Calculated properties

Cu3AgPd2 (space group #123); MACE-MPA-0 (machine-learned potential) (remark: without LO-TO splitting); ω_max(Γ): 197 cm-1
Mo5Ge (space group #65); DFT (r2SCAN); mass density: 9.931 g/cm^3; average nearest-neighbour interatomic distance: 2.699 Å; unit cell dimension a: 4.332 Å; lattice parameter b: 13.24 Å; unit-cell parameter c: 3.221 Å; average Mo-site bond length (first coordination sphere): 2.874 Å
GeSiCSn (space group #24); hybrid DFT (HSE06); volume: 17.8 A^3/atom
BiHgBaNa (space group #216), +1.5% biaxial strain in the (111) plane, other dimensions held; hybrid DFT (HSE06); calculated smallest direct gap: 1.046 eV; strain energy Es: 2.097 meV/atom; average of the two in-plane principal stresses (tension taken as positive): 0.771 GPa